PtSn3S6Te2 (Cm, #8), neutral V_Te (next to 1 Pt and 2 Sn), 24-atom simulation cell, with respect to the elemental phases by PET-OMAD-S (machine-learned potential) => ΔEf 0.90 eV
intermetallic CoCu5Al4 (C2/m, #12), (010)-oriented surface, t_film = 5.9 Å by PET-OMat-S (machine-learned potential) => surface energy σ 1.34 J m-2
FePd3Cu (Cmcm), (001) surface, 7.7 Å film by r2SCAN => magnetization M 0.87 Bohr magnetons per atom
intermetallic Ta2VFe3 (P63/mmc, #194), (10-10)-oriented surface, t_film = 8.4 Å by PBEsol => average nearest-neighbor distance 2.442 Å, separation of the film's two opposite outermost atomic planes 7.091 Å, shortest interatomic contact 2.200 Å
CaNi4O8 (calcium nickel oxide) (R-3m, #166), Cu_Ni (site 1 of 2), sublattice concentration 1/8 by LDA => average DOS within approximately ±0.4 eV of the Fermi level 0.647 states/eV per atom, spin polarization ratio near the Fermi energy 13.43 %, net magnetic moment of the simulation cell (spin only) 1.517 Bohr magnetons, largest on-site spin moment 1.003 Bohr magnetons
ZrIr2In (I4/mmm) by PBEsol => elastic tensor component C13 175.4 GPa, elastic tensor component C33 327.5 GPa, elastic tensor component C44 109.6 GPa, ν (Hill average) 0.308, longitudinal acoustic velocity (polycrystalline average) 4.842 km/s, polycrystalline shear wave velocity 2.551 km/s
Zr6N7Br (P1, #1), dopants close together by PET-OMAD-S (machine-learned potential) (remark: doubtful: the cells may differ in a second way, such as a distortion that only some of them made, so their differences needn't come from the stated change) => pair interaction energy (negative = attractive) -5.308 eV
Ni (Fm-3m), (001) surface, 12.1 Å film by PBEsol => surface energy σ 2.62 J m-2 [lab value: Ni (Fm-3m): mean surface energy = 1.94 J/m² (at melting point, in vacuum, zero creep)]
MnTa2F12 (manganese tantalum fluoride) (P-1, #2), 2D form, thickness 1 layer by r2SCAN+rVV10 => electron affinity χ 3.93 eV
HgPb2O2Cl2 (C2/m, #12), (110)-oriented surface, t_film = 11.0 Å by HSE06 => E_vac − E_VBM 6.81 eV
intermetallic Ca4Mg (P-421c, #114) by MEAM (force field) => wavenumber of the lowest-lying optical phonon at the Brillouin zone centre (negative if imaginary) 46.03 cm-1
Ce5Fe2B6 (cerium iron boride) (R-3m, #166), neutral N_i, 52-site supercell by r2SCAN+rVV10 => average DOS within approximately ±0.4 eV of the Fermi level 0.905 states/eV per atom
BeHg2Te3 (beryllium mercury telluride) (Cmc21, #36), (100)-oriented surface, t_film = 13.1 Å by LDA => electron affinity χ 4.23 eV
KRhTe2 (potassium rhodium telluride) (P-3m1, #164), (10-10)-oriented surface, t_film = 10.6 Å by HSE03+SOC => calculated band-gap energy 0.18 eV
YCuF6 (yttrium copper fluoride) (R-3, #148), neutral V_F, 32-site supercell by r2SCAN => net magnetic moment of the simulation cell (spin only) 7 Bohr magnetons, largest on-site spin moment 1.265 Bohr magnetons
ordered BaSe0.5Te0.5 (Pmmn, #59), (001)-oriented surface, t_film = 9.6 Å by r2SCAN => E_vac − E_VBM 4.24 eV